First-principles data

HISS run on Mg2ZnGa9 [P4/mmm] finished: near-Fermi-level density of states (DOS, window half-width ≈ 0.4 eV) = 0.296 states/eV per atom
HSE06 hybrid DFT run on Mn2VCr3W2O16 [Imm2, no. 44] (remark: not the ground state) finished: magnetic moment per atom = 0.71 μB per atom
r2SCAN meta-GGA run on Sc2Hf2Zr [R-3m, no. 166], (0001) face, 13.0 Å thick layer finished: work function φ = 4.30 eV
r2SCAN+D3(BJ) run on VCdI4 [C2/m, no. 12], 2D slab, 1 ML finished: electron affinity = 4.02 eV
r2SCAN meta-GGA run on In3Al5N8 [Cm], Pb substituting for Al (site 4 of 5), 1 in 10 (remark: doubtful: the moment doesn't fit the electron count, so bands are partly filled on this k-mesh) finished: total spin moment m_s of the cell = 0.889 μ_B, largest atomic spin magnetic moment = 0.214 μ_B
SOGGA run on CaRuRhC2 [I-4m2, no. 119], (100) face, 7.4 Å thick layer (remark: doubtful: it includes the strain energy of another functional's geometry) finished: surface energy = 1.71 J/m^2
N12 run on Ta8Co [I4/mmm], (110) surface, 13.5 Å film finished: calculated electronic band gap = 0.00 eV
DFT (PBEsol) run on InGaO2 [R-3m], (11-20) surface, 9.0 Å film finished: work function φ = 4.38 eV
r2SCAN meta-GGA run on alpha-PbO2-type MgF2, silver substitutional on magnesium, 1 out of 8 finished: total spin moment m_s of the cell = 0.999 μ_B, largest atomic spin magnetic moment = 0.649 μ_B
r2SCAN meta-GGA run on YScCO [C2/m] (remark: doubtful) finished: harmonic average of the effective mass of holes over crystal directions = 0.658 m0
r2SCAN meta-GGA run on Mg2LaZn2Sn2 [R-3m] finished: cell length a = 4.707 angstrom, c = 25.03 angstrom, calculated density = 5.764 g/cm3, avg. NN distance r_NN = 2.849 angstrom, shortest interatomic distance d_min = 2.653 angstrom
r2SCAN meta-GGA run on Mg2ZnN2 [C2/m], (100) surface, 9.3 Å film finished: E_vac − E_VBM = 4.74 eV